- Ga2Al3As2Sb3 (R3m, no. 160), (11-20) face, 8.4 Å thick film: TASK VBM depth below vacuum 5.14 eV